DFT results

At the r2SCAN+rVV10 level, one N2 molecule in a-SnO₂ (at one cell's bottleneck, in a ring of 5 Sn and 5 O atoms, centred 1.64 Å from the nearest atom of the undisturbed glass, closest contact N to O 2.26 Å) (remark: a learned potential made the glass; bonds of the glass change; for the intact gas, which may also react with the glass) shows a jump length across the barrier of 5.4 Å, a maximum host-atom displacement between the endpoints of the migration step of 1.4 Å, an Em of that single hop from its higher-energy site (coarser settings) of 0.63 eV and a ΔE‡ for that one hop from the deeper to the shallower site (coarser settings) of 3.04 eV.
According to r2SCAN+rVV10, one Ar atom in amorphous Sc2O3 (at one cell's bottleneck, in a ring of 4 Sc and 4 O atoms, centred 1.98 Å from the nearest atom of the undisturbed glass, closest contact Ar to O 2.38 Å) (remark: a learned potential made the glass; bonds of the glass change; a lower path may be missing) has a jump length across the barrier of 4.2 Å, a maximum host-atom displacement between the endpoints of the migration step of 2.2 Å, an Em of that single hop from its higher-energy site (coarser settings) of 1.93 eV and a ΔE‡ for that one hop from the deeper to the shallower site (coarser settings) of 3.24 eV.